First-principles data

Li3Nb2VCo3Al3 [Cc]; PET-OMat-S (machine-learned potential); Debye characteristic temperature from elastic data: 485.1 K
InGaSe2 [P3m1], sheet, 1 layer; PET-OMAD-S+D3(BJ) (machine-learned potential); cleaving energy: 0.5 J/m2
NaCl-type radium oxide(110) surface, thickness t = 4.0 Å; r²SCAN; VBM depth below vacuum: 3.0 eV
Ti2TaRu4Al [R3m], neutral Ta vacancy, 32-atom cell; r²SCAN; average outward displacement of the defect's nearest neighbors: 0.003 Å; maximum host-atom displacement: 0.105 Å